DFT results

OH-terminated α-cristobalite SiO$_2$(101) with 4.9 single Si-OH groups per nm², band of the bend of OH bonded to Si (mixed with the Si-O stretch of OH bonded to Si; motion of the slab's own bonds; 3 modes per cell) at the reacting site before the step O-H* + Hf(OMe)4 → O-Hf(OMe)3* + MeOH, 1.6 nm² cell / r²SCAN+rVV10 (remark: such values missed their lab check in r2SCAN+rVV10) / harmonic wave number of the lowest-energy mode in the band: 978 1/cm / highest harmonic frequency in the band: 983 1/cm